Computed values

1. amorphous multicomponent oxide with In, Ga and Zn cations in a mole ratio of 10:1:1, In atom (with a share of the trapped electrons; neighbours O at 2.08, 2.11, 2.21 and 2.42 Å; nearest metal In at 2.91 Å; 3.49 Å from the defect) at interstitial H (charge -1; as a hydroxyl; nearest metals Ga at 2.4 Å, In at 2.4 Å, Zn at 2.6 Å, In at 2.8 Å and In at 3.1 Å): LAK ΔSCF on r2SCAN geometries (remark: not checked against measurements; a learned potential made the glass; metals trap two of the electrons, and in HSE06 such forms are almost never as stable as charge +1; includes a lasting rearrangement of the glass; without the cell's charged background, about 0.2 eV higher per unit of positive charge) In 3d core-level binding energy shift relative to the In average in the defect-free film -0.23 eV
2. the aqueous cleavage of the Sn-O bond of Sn(OH)3-OSn(OH)3 (a cluster model of SnO2) by H2PO4⁻, 3 further explicit waters, etchant at 1 mol/L, a path on which the metal first binds the new group: ωB97M-V/SMD//B3LYP-D4 (remark: this method missed its lab check; the metal has fewer neighbors than in many solids, so may react far more easily than its film; the metal may hold too few waters; ωB97M-V's barriers on metals are below measured ones; forms with a further bridge, which can be much lower, were left out) largest free energy barrier at 25 °C measured from the reactants or any preceding minimum 40.5 kJ mol⁻¹, lg(k/s⁻¹) per bond from Eyring theory at 25 °C and c(etchant) = 1 mol/L 5.7
3. the gas-phase reaction Nb(iPr)Cl4 → NbCl4 + iPr: CCSD(T)//PBE0-D3(BJ) (remark: not checked against measurements) reaction enthalpy for bond cleavage at 298 K 152.1 kJ mol⁻¹
4. amorphous ternary oxide containing gallium and zinc in a mole ratio of 1 to 1, Ga atom (bonded to 4 O at 1.82 to 1.89 Å) (the 3rd highest in coupling of 3 such), defect-free, quenched sample 1: r2SCAN with semicore states (remark: such values missed their lab check; a learned potential made the glass) C_Q(⁷¹Ga) -18.9 MHz
5. Ru, diffusion of the In_Ru-V_Ru complex, path: the lowest for long-range travel: r2SCAN (remark: a rival form or path lies close; the same calculation in PBEsol missed its lab check) lowest principal component of the activation elastic dipole tensor, transition state minus the orientation average of the ground state (positive if the crystal expands) 0.5 eV, middle principal value of the elastic dipole difference between the transition state and the orientational average of the ground state, positive for expansion 1.9 eV, largest eigenvalue of ΔP_ij = P_ij(saddle) − ⟨P_ij(ground state)⟩ averaged over orientations (positive for lattice expansion) 15.1 eV
6. monoclinic ZrO2 (P21/c), Ta on Zr's site next to interstitial H, charge 0, C1 symmetry, local vibrational mode: the 3rd highest of 3: r2SCAN harmonic isotopic shift on replacing a nearby ¹⁶O with ¹⁸O -3.3 cm⁻¹
7. non-crystalline SiO2 with 4.1 surface OH groups per square nanometer, reaction O-H* + Hf(OiPr)4 → O-Hf(OiPr)3* + iPrOH (Hf(OiPr)4 = tetraisopropoxohafnium) at a full inhibitor layer of acetic acid (bound by AcOH + OH* → C2H3O2* + H2O; 3.4 per nm²), 1.45 nm² cell: r2SCAN+rVV10 (remark: not checked against measurements; from a constrained structure, not a true saddle; one patch of a glass that a learned potential made; the slab has a lower form; the true top may be higher) transition-state energy relative to the separated reactants -0.74 eV, activation energy from the adsorbed state 0.92 eV, TS energy on the inhibited surface relative to that on the uninhibited surface, each at its best site 0.58 eV
8. yttrium-doped ZrO2 in the polar Pca2_1 phase, Y on 12.5% of cation sites with compensating V_O on 3.12% of O sites, (001) film at +2% biaxial strain, one quasi-random Zr28Y4O62 cell: r2SCAN+rVV10 (remark: a more distorted form of the stress-free polar phase is lower) Y effective coordination number 6.8, average bond length of Y 2.314 Å, Zr effective coordination number 6.4, average bond length of Zr 2.148 Å, O effective coordination number 3.3, average bond length of O 2.161 Å
9. AlSb (F-43m), (111) CTB, a rotation twin, under 3% tensile strain along the plane's normal, counting the work against that constant stress, repeated every 36 Å: r2SCAN (remark: not checked against measurements) calculated band gap of the perfect crystal 1.424 eV
10. aqueous cleavage of the Sn-O bond of Sn(OH)3-OSn(OH)2CH3 (a cluster model of a tin-oxo resist) by F⁻, 3 further explicit waters, etchant at 1 mol/L, a path on which the metal first binds the new group: B3LYP-D4/C-PCM (remark: this method missed its lab check; the metal has fewer neighbors than in many solids, so may react far more easily than its film; the metal may hold too few waters; ωB97M-V's barriers on metals are below measured ones; forms with a further bridge, which can be much lower, were left out) Gibbs free energy increase at 25 °C between the two points that define the ωB97M-V barrier 40.3 kJ mol⁻¹
11. gas-phase reaction ReF4 → ReF3 + F: a collision-limit estimate on ωB97M-V//PBE0-D3(BJ) (remark: not checked against measurements) upper-limit estimate of log10(k_∞ / s⁻¹) at T = 200 °C -32.4, upper-limit estimate of log10(k_∞ / s⁻¹) at T = 300 °C -23.8, upper-limit estimate of log10(k_∞ / s⁻¹) at T = 400 °C -17.8
12. amorphous InGaZnO4 with a low mass density of 5.24 g cm⁻³, O vacancy (charge +1; the missing O was bonded to 2 In and 1 Zn; nearest metals Zn at 1.9 Å, In at 2.3 Å, In at 2.5 Å, Ga at 3.1 Å and Ga at 3.8 Å): LAK on r2SCAN geometries (remark: not checked against measurements; a learned potential made the glass; this form is never the stable one in HSE06) standard deviation of the complete electron paramagnetic resonance line shape from hyperfine coupling to indium, gallium and hydrogen nuclei 32.3 mT, standard deviation of the full EPR spectrum due to In, Ga and H hyperfine splittings excluding the largest-contributing nucleus 16.9 mT, participation ratio (PR) of the spin density as a fraction of a roughly 170-atom cell 0.039
13. bond-breaking step that turns adsorbed SiHCl into adsorbed SiCl plus hydrogen adatom on Si/Ti-terminated Ti5Si3(0001): r2SCAN+rVV10//rev-vdW-DF2 (remark: not checked against measurements; run without spin, with rev-vdW-DF2's change with spin added; the program warned about an electronic state) reaction energy at infinite separation of the adsorbed species -0.53 eV
14. amorphous multicomponent oxide with In, Ga and Zn cations in a mole ratio of 1:2:1, Zn atom (bonded to 4 O; 3.97 Å from the defect) at interstitial H (charge -1; as H on metal; nearest metals Zn at 1.7 Å, In at 2.0 Å, In at 2.6 Å, Zn at 3.0 Å and Ga at 3.1 Å): r2SCAN (remark: such values missed their lab check; a learned potential made the glass; usually not the lowest form at this charge; the sign means little, as η is near 1) zinc-67 quadrupolar coupling C_Q 18.2 MHz, asymmetry parameter η of the electric field gradient tensor 0.93
15. aqueous [Hf(C6H5O7)(OH)(H2O)3], distorted capped trigonal prismatic, singlet, ligand bound by 1 alcohol O and 2 carboxyl O, protonated at carboxyl O; ligand, in any protonation state: citrate: ωB97M-V/SMD//B3LYP-D4 with no outer waters HOMO energy -9.803 eV, energy of the lowest unoccupied molecular orbital (which may be diffuse) 0.550 eV, Gibbs energy of solvation in a continuum solvent -339.3 kJ mol⁻¹, dipole moment μ 22.39 D
16. amorphous ternary oxide containing indium and gallium in a mole ratio of 1 to 2, In atom (bonded to 6 O at 2.07 to 2.53 Å), defect-free, quenched sample 1: HSE06 on r2SCAN geometries (remark: such values missed their lab check, which had only other elements; a learned potential made the glass) nuclear quadrupole interaction constant C_Q(¹¹⁵In) 255 MHz
17. an isolated pair of neutral Ge and Br atoms, lowest electronic state found, the interaction energy over the bare nuclei's repulsion: scalar-relativistic r2SCAN (remark: not checked against measurements) screening function at an interatomic distance of 0.25 Å 0.176, screening function at an interatomic distance of 0.3 Å 0.137, screening function at an interatomic distance of 0.35 Å 0.106, screening function at an interatomic distance of 0.4 Å 0.0846, screening function at an interatomic distance of 0.45 Å 0.0681, screening function at an interatomic distance of 0.5 Å 0.0551
18. wet-etch reaction in which aqueous HF2⁻ breaks the Si-Si bond of silicon modeled as a Si(SiH3)F2-SiH3 cluster, 3 further explicit waters, etchant at 1 mol/L, associative path: LC-ωPBE-D3(BJ)/SMD//B3LYP-D4 (remark: this method missed its lab check; the change with temperature is unreliable) lg(k/s⁻¹) per bond from Eyring theory at 80 °C and c(etchant) = 1 mol/L -1.3
19. transition state in the aqueous cleavage of the Ge-Si bond of Ge(GeH3)2(OH)-SiH3 (a cluster model of SiGe) by HF, 3 further explicit waters, etchant at 1 mol/L, direct path with no adduct; at this point: Ge-F forms, Ge-Si breaks and 2 H transfers: ωB97M-V/SMD//B3LYP-D4 intrinsic atomic orbital (IAO) charge on the Ge center 0.92 e, IAO partial charge of the leaving silicon atom -0.23 e, WBI(Ge–F, forming) 0.57
20. outward boron transport at the MoSi2(112) surface (tetragonal phase, Si termination), 1.2 B atoms/nm², from its most stable site 2.15 to 4.3 Å deep to that up to 2.15 Å deep: r2SCAN+rVV10 + harmonic transition-state theory on rescaled rev-vdW-DF2 geometries and vibrations (remark: not checked against measurements; a lower route may have been missed) common logarithm of the first-order rate constant (s⁻¹) at 200 °C -1.6, common logarithm of the first-order rate constant (s⁻¹) at 300 °C 1.0, common logarithm of the first-order rate constant (s⁻¹) at 400 °C 2.8
21. Cu(111) with adsorbed C2H4: rev-vdW-DF2 nearest surface Cu distance from adsorbate C 2.24 Å, r(C–H) within the adsorbate 1.09 Å, intramolecular C–C bond length of the adsorbed species 1.38 Å
22. β-Si3N4(0001) (NH2: 6.0 nm⁻², NH: 6.0 nm⁻²), etch step (*N)2SnF2 + HF(g) → (*N)SnF3···*NH (HF adding across the Sn-N back bond; once the site has reacted with 1 HF; Sn in place of the reacting Si atom; the site also has a dative bond to *NH2), 1.50 nm² cell: HSE06-D3(BJ)//r2SCAN+rVV10 calculated E_gap (thin slab, incl. surface states, before reaction) 4.42 eV, slab valence band maximum (VBM) including surface states, relative to vacuum, before reaction -5.31 eV, lowest unoccupied level of the slab relative to the vacuum level before reaction -0.89 eV, calculated band gap of the thin slab at the transition state, including surface states 4.58 eV, calculated thin-slab energy gap with the products still on the surface, taking surface states into account 4.61 eV
23. ZnO, P substituting for Zn (P_Zn), charge +3, C3v symmetry, local vibrational mode: the 3rd highest of 3 found about its light atoms, mostly of atoms other than the defect's P: RPBE at r2SCAN's lattice (remark: its lab check passed, but had no case like this; further local modes may be missing) ν_harm 843 cm⁻¹
24. gas-phase oxidative addition WCp2 + CH3OH → WH(CH3O)Cp2: PBE0-D3(BJ)//ωB97X-D3(BJ) (remark: the same calculation in ωB97M-V missed its lab check on activation energies; strong spin-orbit coupling is left out) activation enthalpy ΔH‡ at 298 K for the singlet pathway from isolated reactants 16.3 kJ mol⁻¹